First-principles data

1. MnAlSi (#107): DFT-PBEsol elastic constant C33 289.6 GPa, elastic constant C44 194.3 GPa, Poisson's ratio (Hill average) 0.186, longitudinal speed of sound in a polycrystal 8.556 km/s, transverse speed of sound in a polycrystal 5.316 km/s, elastic Debye temperature 764.0 K
2. Ti5In2N3 (#166), substitutional Tl on the In site (Tl_In), substitution level 1/8: PET-OMat-S (machine-learned potential) substitution energy 0.52 eV
3. Hf2Co2Zn, (010) thin film, ≈10-Å-thick layer with the outermost Co substituted by Ni, indices in the ordered crystal's lattice basis: DFT-PBEsol work function 4.23 eV
4. Fe3Al2Si3 (#2): DFT-PBEsol (remark: doubtful: the gap is so narrow that the bands may be inverted) mean electron mass 0.84 electron masses